Calculations on the transfer of an acetylacetonate ligand from Ru(acac)(CO)* to the Ru(10-11) surface, leaving Ru(CO)* (acac: acetylacetonate) with optB88-vdW//rev-vdW-DF2 (remark: the same calculation in rev-vdW-DF2 missed its lab check; the barrier may be too low, as DFT didn't follow the whole path) yield an intrinsic activation energy of the surface step, from the adsorbed reactant of 0.78 eV.
Calculations on the gas-phase reaction ZrF2(OH)2 → ZrF(OH)2 + F with ωB97M-V//PBE0-D3(BJ) (remark: not checked against measurements) yield a bond-breaking enthalpy at 298 K of 649.9 kJ/mol, a ΔG (298 K, 1 bar) of 610 kJ/mol, a ΔG (500 K, 1 bar) of 584 kJ/mol and a ΔG (700 K, 1 bar) of 558 kJ/mol.
Calculations on gaseous Ru(acac)2(CO)2⁻ (anion of: bis(acetylacetonato)dicarbonylruthenium) with ωB97M-V//ωB97X-D3(BJ) yield a 2S+1 (ground state) of 2.
Calculations on an O atom (neighbours Ga at 1.84 Å (which has 3 O), In at 2.12 Å (4 O), In at 2.23 Å (6 O); 3.05 Å from the defect) at an O vacancy (charge +1; the missing O was bonded to 2 In, 1 Ga and 1 Zn; nearest metals Ga at 1.8 Å, Zn at 1.9 Å, In at 2.7 Å, In at 2.7 Å and Zn at 3.3 Å) in In-Ga-Zn oxide (amorphous, 2:1:2 metal atomic ratio) with LAK on r2SCAN geometries (remark: a learned potential made the glass; this form is never the stable one in HSE06) yield a spin-up minus spin-down s-electron count in the atomic PAW sphere of 0.005 electrons and a spin-up minus spin-down p occupancy of the atom's PAW sphere of 0.060 electrons.
Calculations on cleavage along a (0001) plane doped with Sb at Co sites in Co (cobalt) (space group P63/mmc, #194) (4.78 Sb atoms/nm² (1 per 4 primitive surface cells), charge-neutral supercell, cleaved between atomic layers 1.98 Å apart) with r2SCAN+rVV10 on rescaled PBEsol geometries (remark: not checked against measurements) yield a relaxed work of separation W_sep (both surfaces combined) of 3.13 J/m^2.
With r2SCAN+rVV10, we obtain for the reaction Ta-N + HF → Ta-F + H-N of one molecule with one Ta-N bond in Ta3N5 (amorphous) (product structure, from one representative bond of length 2.07 Å between the attacked Ta (bound to 5 N) and the departing N (bound to 3 Ta, at 103° and 121° to the bond)) (remark: a learned potential made the glass; other bonds change too; the molecule splits at another bond first; the attacked bond doesn't fully break) a distance between the attacked Ta and the leaving N of 2.18 Å, a Ta(attacked)–F(molecule) distance of 2.38 Å, an internuclear distance r from the transferred H to the F of the attacking molecule of 2.19 Å and a leaving N–transferred H separation of 1.06 Å.
Calculations on the reaction Si-N + HCl → Si-Cl + H-N of one molecule with one Si-N bond in a-SiOCN (11 at.% H, Si40O40N18C10H14 supercell) (one 1.72 Å bond picked for low TS energy, with 1 O and 3 N on the attacked Si and 1 H and 2 Si on the leaving N, whose other bonds make 116° and 116° with the reacting bond) with r2SCAN+rVV10 (remark: the glass is a bond-switching model; the attacked bond doesn't fully break) yield a theoretical zone-centre energy gap of the cell at the product geometry of 4.40 eV.
Calculations on the reaction Al* + 3 F* + Sn(acac)2(g) → Al vacancy + AlF2(acac)(g) + SnF(acac)(g) at a top Al atom (originally bonded to 4 F and 2 O) on a-AlOF (surface: rebuilt, cell area: 1.39 nm²) with HSE06-D3(BJ)//r2SCAN+rVV10 (remark: r2SCAN+rVV10 missed its lab check on which materials etch; one site of one small amorphous model) yield an overall reaction energy, normalised to the number of atoms removed of 3.85 eV.